{"compound": "the gas-phase dissociative electron attachment e⁻ + NHF → NF + H⁻", "method": "r2SCAN-D4//ωB97X-D3(BJ)", "remark": "not checked against measurements", "thermochemical onset at 0 K [eV]": 2.38}
{"compound": "(111)-oriented TiN with one NH on every N site of the next growth layer", "system": "C atom (in C3H9Si; bonded to 3 H and Si; one of 3 alike) of the adsorbed product of the step N-H* + SiMe3(NMe2) → N-SiMe3* + HNMe2, θ = 1.08 nm⁻²", "method": "RPBE ΔSCF on r2SCAN+rVV10 geometries", "remark": "not checked against measurements; an idealized termination; the product may have lower forms; the hole is probably overscreened in this small cell", "C 1s binding energy plus the adsorbate-free surface's work function, minus the 1s binding energy of C bonded to 3 H and one Si in gas-phase Me3SiNMe2 [eV]": -2.35}